DFT results

When Al substituting for Ni (site 2 of 5) in Fe3CoNi8 (Pmmm) (12.5% Al) is calculated with PBEsol (remark: doubtful), the total magnetic moment per cell is 13.39 μ_B.
When a neutral Si vacancy defect (site 4 of 4) in trigonal ordered Sn0.2Si0.8C (No. 156) (30 atoms per supercell) is calculated with LDA (remark: doubtful), the total magnetic moment per cell is 0.192 μ_B and the max. atomic spin moment m_s is 0.099 μ_B.
When C substituting for N (site 2 of 8) in SnGe2Si3N8 (Pm) (12.5% C) is calculated with PBE (remark: doubtful), the total magnetic moment per cell is 0.208 μ_B and the max. atomic spin moment m_s is 0.072 μ_B.
We ran LDA on Sb at the Se position in hexagonal MoSSe (No. 187) (+2% biaxial strain in the (0001) plane, 1/8 doping) (remark: doubtful: the moment doesn't fit the electron count, so bands are partly filled on this k-mesh) and found that its total magnetic moment per cell is 0.686 μ_B and its max. atomic spin moment m_s is 0.073 μ_B.
When a neutral As vacancy (next to 2 Al and 2 In) in InGaAlAs3 (Imm2) (30-atom cell) is calculated with PBEsol (remark: doubtful: the moment doesn't fit the electron count, so bands are partly filled on this k-mesh), the total magnetic moment per cell is 0.628 μ_B and the max. atomic spin moment m_s is 0.035 μ_B.
When a neutral Zn vacancy in MnZnS2 (Cm) (32-atom cell) is calculated with PBE (remark: doubtful), the total magnetic moment per cell is 0.198 μ_B and the max. atomic spin moment m_s is 3.897 μ_B.
We ran rVV10 on a neutral H interstitial in graphite (C) (P63/mmc) (48-atom cell) (remark: doubtful: the moment doesn't fit the electron count, so bands are partly filled on this k-mesh) and found that its total magnetic moment per cell is 0.572 μ_B and its max. atomic spin moment m_s is 0.041 μ_B.
When Nb substituting for Sn in SrSnN2 (P4/nmm) (1 in 8) is calculated with PBEsol (remark: doubtful: the moment doesn't fit the electron count, so bands are partly filled on this k-mesh), the total magnetic moment per cell is 0.664 μ_B and the max. atomic spin moment m_s is 0.286 μ_B.
We ran r²SCAN on Zn at the Bi position in a sheet of Bi2Te3 (doped with 12.5% zinc) (remark: doubtful: the moment doesn't fit the electron count, so bands are partly filled on this k-mesh) and found that its total magnetic moment per cell is 0.774 μ_B and its max. atomic spin moment m_s is 0.070 μ_B.
We ran LDA on Se at the Bi position (next to 2 Li and 9 Na) in hexagonal ordered Na1.5Li1.5Bi (No. 187) (1 in every 6 substituted) (remark: doubtful) and found that its total magnetic moment per cell is 0.001 μ_B and its max. atomic spin moment m_s is 0.000 μ_B.
When a neutral Si vacancy defect (6-fold site) in orthorhombic GeSi2N4 (No. 74) (28 atoms per supercell) is calculated with PBE (remark: doubtful), the total magnetic moment per cell is 0.262 μ_B and the max. atomic spin moment m_s is 0.105 μ_B.
When a neutral Zn vacancy defect (site 4 of 4) in trigonal ordered ZnS0.75Se0.25 (No. 156) (32 atoms per supercell) is calculated with PBE (remark: doubtful: the moment doesn't fit the electron count, so bands are partly filled on this k-mesh), the total magnetic moment per cell is 0.898 μ_B and the max. atomic spin moment m_s is 0.128 μ_B.
We ran PBEsol on neutral interstitial Ti in hexagonal BaTiSi3O9 (No. 188) (28 atoms per supercell) and found that its total magnetic moment per cell is 4 μ_B and its max. atomic spin moment m_s is 1.787 μ_B.
We ran LDA on a neutral Al vacancy defect (site 1 of 3) in monoclinic InGa2Al3N6 (No. 8) (36 atoms per supercell) and found that its total magnetic moment per cell is 3 μ_B and its max. atomic spin moment m_s is 0.709 μ_B.
When neutral interstitial Li in trigonal PbSiC2 (No. 156) (36 atoms per supercell) is calculated with PBEsol (remark: doubtful), the total magnetic moment per cell is 0.174 μ_B and the max. atomic spin moment m_s is 0.008 μ_B.
We ran PBEsol on vanadium at the Mo position in a sheet of MoSe2 (doped with 25% vanadium) (remark: doubtful: the moment doesn't fit the electron count, so bands are partly filled on this k-mesh) and found that its total magnetic moment per cell is 0.520 μ_B and its max. atomic spin moment m_s is 0.246 μ_B.
We ran PBEsol on a neutral Ba vacancy defect in cubic double perovskite Ba2MgWO6 (30 atoms per supercell) (remark: doubtful) and found that its total magnetic moment per cell is 1.996 μ_B and its max. atomic spin moment m_s is 0.163 μ_B.
When a neutral Nb vacancy defect in orthorhombic AlNbO4 (No. 30) (48 atoms per supercell) is calculated with r²SCAN, the total magnetic moment per cell is 5 μ_B and the max. atomic spin moment m_s is 1.030 μ_B.
When As at the Te position in cubic K3SbTe4 (No. 217) (1 in every 16 substituted) is calculated with LDA, the total magnetic moment per cell is 1.038 μ_B and the max. atomic spin moment m_s is 0.720 μ_B.
We ran PBEsol on Hg substituting for Al in K2AlF5 (P4/mmm) (1 in 4) and found that its total magnetic moment per cell is 1 μ_B and its max. atomic spin moment m_s is 0.307 μ_B.
We ran PW91 on Cd at the In position in tetragonal InPS4 (No. 82) (1 in every 5 substituted) (remark: doubtful) and found that its total magnetic moment per cell is 0.000 μ_B and its max. atomic spin moment m_s is 0.000 μ_B.
We ran PBE+D3 on Ga substituting for Si in ZnCdGeSiO6 (R3) (1 in 4) and found that its total magnetic moment per cell is 0.996 μ_B and its max. atomic spin moment m_s is 0.098 μ_B.
We ran PBEsol on a neutral K vacancy defect (site 2 of 3) in monoclinic K6Si2O7 (No. 14) (30 atoms per supercell) and found that its total magnetic moment per cell is 1 μ_B and its max. atomic spin moment m_s is 0.151 μ_B.
When Sb substituting for Ti in TiSn2S6 (P-3m1) (1 in 4) is calculated with vdW-DF2 (remark: doubtful: the moment doesn't fit the electron count, so bands are partly filled on this k-mesh), the total magnetic moment per cell is 0.549 μ_B and the max. atomic spin moment m_s is 0.056 μ_B.